Crystal  Space group  Case  Theory  Result
tetragonal Al3In2PAs4  I-4m2, #119  point defect Sb_As (site 1 of 2), sublattice concentration 1/12  MACE-MPA-0 (machine-learned potential)  energy of substitution 0.61 eV
trigonal Zn8RuMg3  P3m1, #156  point defect Cd_Mg (next to 1 Mg, 3 Ru and 12 Zn), sublattice concentration 1/9  SOGGA  density of electronic states g(E) within roughly 0.4 eV on either side of the Fermi level 0.248 states/eV per atom
monoclinic Zn4HgSeTe4(010)  Cm, #8  thickness t = 8.6 Å  HSE06  theoretical bandgap energy 2.33 eV
monoclinic NiPtPd2S8  C2/m, #12  -  PBEsol+DMFT  theoretical bandgap energy 0.00 eV
tetragonal Y4SiSb2  I-42d, #122  point defect As_Sb, sublattice concentration 1/8  HSE06  density of electronic states g(E) within roughly 0.4 eV on either side of the Fermi level 0.698 states/eV per atom
tetragonal Nb4HfN5  I4/m, #87  -  r2SCAN  formation enthalpy -1.35 eV per atom
PuSb  Fm-3m  (001) surface, 9.2 Å film  PBEsol  E_vac − E_F 4.01 eV
orthorhombic Al2CuAg2(010)  Imm2, #44  thickness t = 5.6 Å  r2SCAN  surface energy γ 1.27 J m⁻²